Simulation summary

[PBEsol ΔSCF on r²SCAN geometries] bixbyite indium(III) oxide (space group Ia-3), (H_i–Vac_O) defect complex, charge +1, atom: O with 4 In at 2.11 to 2.28 Å, 2.7 Å from the defect (remark: such values missed their lab check; the H fills the vacancy): O 1s core-level shift relative to the perfect crystal = 0.59 eV
[r²SCAN-D4//ωB97X-D3(BJ)] gas-phase DEA reaction NI3 + e⁻ → NI2 + I⁻ (remark: not checked against measurements): thermochemical threshold at 0 K = -2.27 eV
[r²SCAN-D4//PBE0-D3(BJ)] gas-phase reaction SiH2Me2 → SiMe2 + H2 (remark: the same calculation in ωB97M-V missed its lab check): ΔH^‡(298 K), single step = 260.4 kJ/mol
[r²SCAN] tungsten (W) (space group Im-3m), tensile loading in the [211] direction, uniaxial stress state: lateral strain ε_lat normal to the plane containing the load axis and [01-1] at 1% longitudinal tensile strain = -0.3 %, lateral strain ε_lat normal to the plane containing the load axis and [01-1] at 2.5% longitudinal tensile strain = -0.7 %, lateral strain ε_lat normal to the plane containing the load axis and [01-1] at 5% longitudinal tensile strain = -1.3 %, lateral strain ε_lat normal to the plane containing the load axis and [01-1] at 7.5% longitudinal tensile strain = -1.7 %, lateral strain ε_lat normal to the plane containing the load axis and [01-1] at 10% longitudinal tensile strain = -2.1 %, lateral strain ε_lat normal to the plane containing the load axis and [01-1] at 12.5% longitudinal tensile strain = -2.4 %
[B2GP-PLYP-D3(BJ)//ωB97X-D3(BJ)] gas-phase dissociative electron attachment e⁻ + CMe4 → CH2tBu⁻ + H, parent molecule: neopentane (remark: not checked against measurements): thermochemical threshold at 0 K = 4.23 eV
[HSE06+rVV10 on r²SCAN+rVV10 geometries] one In atom on free-standing monolayer 1H-MoS2 with a vacancy of one Mo and three of its S neighbours (cut from the upper face) (remark: not checked against measurements; leaving the opening costs more): ΔE‡ for downward passage through the sheet, relative to the landing site on the upper face = 0.54 eV, penetration barrier from below, relative to the landing site = 0.51 eV
[GGA-PBEsol] atomic Mo on single-layer graphene (isolated adatom) (remark: the same calculation in r2SCAN+rVV10 missed its lab check on barriers; assumes that the spin changes freely along the path; functionals disagree on its spin): surface migration energy by the hopping mechanism, easiest direction = 0.430 eV
[r²SCAN+rVV10] polar orthorhombic (Pca21) HfO2 with Ca on 6.25% of the cation sites and compensating vacancies on 3.12% of the O sites, film orientation (001), +2% biaxial strain, Hf30Ca2O62 simulation cell, one quasi-random structure: Q_Bader(Ca), mean = 1.59 e, Q_Bader(Hf), mean = 2.73 e, Q_Bader(O), mean = -1.37 e
[LC-ωPBE-D3(BJ)/SMD//B3LYP-D4] aqueous reaction with reactants NH3 and Ge(OH)2(GeH3)2 and products GeH4 and Ge(OH)2(NH2)(GeH3), pure water as a continuum only, non-dissociated solutes at 1 mol/L (remark: checked against only a few measurements): ΔG_rxn at 25 °C = 5.5 kJ/mol
[r²SCAN] interstitially dissolved N at the (101)[010] symmetric tilt boundary in θ-CuAl2, 1 solute atom per 0.92 nm² (remark: not checked against measurements; a lower structure of the clean boundary exists): change in Griffith work of interfacial separation per solute atom (Rice-Wang, negative if embrittling), solute at the energetically preferred site on either fracture surface = 0.65 eV, change in work of separation per unit area (solute at its most stable site on either fracture surface) = 0.11 J/m2, E(solute at its most stable site on either fracture surface) − E(solute on an interstitial site in bulk CuAl2) = 0.13 eV
[transition-state theory on r²SCAN+rVV10] borosilicate glass with an atomic ratio B:Si = 4:15 (modeled as Si30B8O72), reaction Si-O + HF → Si-F + H-O of one molecule with one Si-O bond, one typical bond, r = 1.63 Å, θ(Si–O–Si) = 124°, nearest neighbors of attacked Si: 4 O, of leaving O: 2 Si (remark: not checked against measurements; the glass is a bond-switching model; may be several orders of magnitude too high; the highest of 2 saddles; no tunnelling or back reaction): log₁₀ of the elementary-step rate constant in s⁻¹ once the molecule has reached the bond, at 25 °C = -10.2, log10(r/s⁻¹) for the per-bond rate r at 25 °C and an equilibrium gas pressure of 1 bar = -10.6
[ωB97M-V//ωB97X-D3(BJ)] gaseous CrO2I2, name: diiododioxochromium (remark: not checked against measurements; the double hybrid and the other functionals disagree; spin-contaminated): ionisation energy (vertical) = 9.62 eV
[scalar-relativistic r²SCAN] isolated system of one neutral hydrogen atom and one neutral niobium atom, lowest state identified, negative values mean the niobium end is negative: permanent dipole moment (PDM) at R = 0.6 Å = 0.42 D, permanent dipole moment (PDM) at R = 0.7 Å = 0.56 D, permanent dipole moment (PDM) at R = 0.8 Å = 0.70 D, permanent dipole moment (PDM) at R = 0.9 Å = 0.84 D, permanent dipole moment (PDM) at R = 1 Å = 0.96 D, permanent dipole moment (PDM) at R = 1.1 Å = 1.07 D
[CCSD(T)//ωB97X-D3(BJ)] the gas-phase ion-pair formation e⁻ + ZrHCl → ZrH⁺ + Cl⁻ + e⁻ (remark: not checked against measurements): thermochemical threshold at 0 K = 8.34 eV
[r²SCAN+rVV10] clean TiN(100) surface with an adsorbed Al_4 cluster, before reaction with the surface (remark: this method missed its lab check): energy of the heaped or upright form less the flat-lying form = 1.58 eV
[HSE] HZO (HfZrO4) (space group Pc), (O_i–O_i) defect complex, polar orthorhombic phase, Hf and Zr in alternate (001) planes, charge -1, spin 1/2, about C1 symmetry, nucleus: Zr with 9 O at 2.04 to 2.82 Å, 2.1 Å from the atom with the most spin (remark: this charge is never the stable one; the isotropic part lacks core polarization): ⁹¹Zr anisotropic hyperfine coupling constant b (A∥ = a + 2b) = -0.85 MHz
[HSE06 on r²SCAN geometries] a-InZnO (In:Zn = 1:3), In atom (bonded to 6 O; 3.02 Å from the defect) at interstitial H (charge -1; as a hydroxyl; nearest metals Zn at 2.6 Å, In at 2.7 Å, In at 2.8 Å, Zn at 2.9 Å and Zn at 2.9 Å) (remark: such values missed their lab check, which had only other elements; a learned potential made the glass; it may ionize in a larger cell; metals trap two of the electrons, and in HSE06 such forms are almost never as stable as charge +1): ¹¹⁵In nuclear quadrupole coupling constant (C_Q) = 283 MHz
[r²SCAN+rVV10] clean Mo(110), C atom (in C3H9Si; bonded to 3 H and Si) of the adsorbed product of the step SiHMe3 → SiMe3* + H*, adsorbed at an areal density of 0.89/nm² (remark: the product may have lower forms): min. C-H bond distance = 1.09 Å, maximum C–H bond length = 1.10 Å, bond distance R(C–Si) = 1.89 Å, height relative to the topmost heavy atom of the surface before adsorption = 3.5 Å
[r²SCAN molecular dynamics] Si(100)-(2×1) surface with one OH and one H per dimer (all OH on one side of the dimer row) after substitution of Cl for OH at 2.5 sites/nm², recoil ejection of Cl from the surface, individual trajectory of chlorine recoiling perpendicularly outward from 0.16 Å below the slab's highest atom, initial kinetic energy 5.048 eV, 1 Cl–Si bond to the surface, 0 K, 1.18 nm² cell: magnetic moment from the spin density inside the Cl's atomic spheres at a simulation time of 10.3 fs = 0.00 Bohr magnetons, magnetic moment from the spin density inside the Cl's atomic spheres at a simulation time of 22.3 fs = 0.00 Bohr magnetons, magnetic moment from the spin density inside the Cl's atomic spheres at a simulation time of 35.8 fs = 0.00 Bohr magnetons, magnetic moment from the spin density inside the Cl's atomic spheres at a simulation time of 55.3 fs = 0.35 Bohr magnetons, magnetic moment from the spin density inside the Cl's atomic spheres at a simulation time of 77.8 fs = 0.45 Bohr magnetons
[r²SCAN on HSE06 geometries] monoclinic hafnia, point defect As_Hf, charge 0, spin 1/2, about C1 symmetry, nucleus: O with 1 As at 1.79 Å and 2 Hf at 2.13 to 2.18 Å, 1.79 Å from the atom with the most spin (remark: this charge is never the stable one; in a test radical the isotropic part was over 25% off the all-electron value): ¹⁷O isotropic hyperfine coupling constant = -30.8 MHz, axial component of the ¹⁷O hyperfine tensor, (A∥ − A_iso)/2 = -15.4 MHz
[r²SCAN+rVV10] two-dimensional GeSe monolayer with the SnS-type lattice, at -2% strain along the zigzag axis with the other axis held, in a form with the cell's two metals shifted opposite ways, on the polar form's lattice (remark: not checked against measurements; the gap closes away from the polar form, so it's sensitive to the k-mesh): energy relative to the polar phase = 232.45 meV per 4-atom cell
[r²SCAN] bromellite (beryllium oxide), point defect Mg_Be: Mg–O nearest-neighbour bond length for charge -2 = 1.85 Å, magnesium displacement from the lattice site in the -2 charge state = 0.19 Å
[ωB97M-V with measured sublimation enthalpies] the reaction Ru(EtCp)2(g) + 14 O2(g) → Ru(s) + 14 CO2(g) + 9 H2(g) (remark: this method missed its lab check): reaction enthalpy at 298 K = -56.80 eV
[HSE06 on r²SCAN+rVV10 geometries] antipolar orthorhombic (Pbca) ZrO2 with In on 3.12% of the cation sites and Ta on 3.12% of the cation sites, stress-free, one quasi-random Zr30InTaO64 cell (remark: not checked against measurements): calculated band gap (counting any defect levels) = 5.25 eV